Calculated properties

amorphous SiBCN containing 8 atomic percent hydrogen (modeled as Si28B24N54C8H10), reaction B-N + CH3OH → B-OCH3 + H-N of one molecule with one B-N bond, at one 1.43 Å bond picked as typical, with the attacked B bonded to 2 N and 1 C, and the leaving N to 2 B and 1 Si at angles of 107° and 120° to the bond, before the molecule comes / r2SCAN+rVV10 (remark: the glass is a bond-switching model) / Bader charge of the attacked B 2.12 e / Bader charge of the leaving N -2.24 e
borophosphosilicate glass with a 3:2:14 molar ratio of boron to phosphorus to silicon (model composition Si28B6P4O75), reaction B-O + CH3OH → B-OCH3 + H-O of one molecule with one B-O bond, at one 1.36 Å bond picked as typical, with the attacked B bonded to 3 O, and the leaving O to 1 B and 1 Si at an angle of 124° to the bond, before the molecule comes / r2SCAN+rVV10 (remark: the glass is a bond-switching model) / Bader charge of the attacked B 2.43 e / Bader charge of the leaving O -1.62 e